{"compound": "Ba2Ag(10-10) slab", "space_group": "No. 164", "system": "8.2 Å film", "method": "HSE", "remark": "doubtful: it includes the strain energy of another functional's geometry", "surface energy [J/m²]": 0.4}
{"compound": "Pt4Sn(100) slab", "space_group": "No. 87", "system": "9.4 Å film", "method": "HSE", "remark": "doubtful: it includes the strain energy of another functional's geometry", "surface energy [J/m²]": 1.6}
{"compound": "Ta4Pd(010) slab", "space_group": "No. 69", "system": "6.7 Å film", "method": "r²SCAN", "surface energy [J/m²]": 2.4}
{"compound": "TiSiC2", "space_group": "P-4m2", "system": "(100) surface, 7.9 Å film", "method": "r²SCAN", "surface energy [J/m²]": 2.2}
{"compound": "copper bismuthate(100) slab", "space_group": "No. 139", "system": "7.8 Å film", "method": "r²SCAN+SOC", "remark": "doubtful: it includes the strain energy of another functional's geometry", "surface energy [J/m²]": 0.6}
{"compound": "ordered W0.5Mo0.5Si(110) slab", "space_group": "No. 99", "system": "6.7 Å film", "method": "HSEsol", "remark": "doubtful: it includes the strain energy of another functional's geometry", "surface energy [J/m²]": 2.6}
{"compound": "SrScPt2Zn", "space_group": "I-4m2", "system": "(100) surface, 8.3 Å film", "method": "GGA-PBEsol", "surface energy [J/m²]": 1.1}
{"compound": "In3Al2P3Sb2(010) slab", "space_group": "No. 8", "system": "6.3 Å film", "method": "r²SCAN+rVV10+SOC", "remark": "doubtful: it includes the strain energy of another functional's geometry", "surface energy [J/m²]": 0.8}
{"compound": "HfZrCS(11-20) slab", "space_group": "No. 160", "system": "6.7 Å film", "method": "r²SCAN", "surface energy [J/m²]": 2.4}
{"compound": "NbV6Mo2(100) slab", "space_group": "No. 12", "system": "9.1 Å film", "method": "PET-MAD-S 1.6 (machine-learned potential)", "surface energy [J/m²]": 3.0}
{"compound": "MoPd7(100) slab", "space_group": "No. 139", "system": "7.8 Å film", "method": "r²SCAN", "surface energy [J/m²]": 1.9}
{"compound": "BaAgZn2", "space_group": "R-3m", "system": "(11-20) surface, 4.5 Å film", "method": "MACE-MPA-0 (machine-learned potential)", "surface energy [J/m²]": 0.6}